Calculated properties

Crystal	Symmetry	Case	Method	Volume per atom [Å3/atom]
CaPdBN	P4/nmm	+2% biaxial strain in the (110) plane	SevenNet-l3i5 (machine-learned potential)	14
Ta8Ru3Zn	#123	-	HSE06 hybrid DFT	16
Hf6SnSi	#200	-	HSE06 hybrid DFT	21
PbSnHgTe3	#44	-	PET-OMat-S (machine-learned potential)	32